First-principles data

Crystal	Space group	Case	Method	Bader charge of the As atom (defect charge +1) [e]
ordered inverse spinel Zn2SnO4	P4_122, No. 91	As-on-Sn substitution	r²SCAN	2.79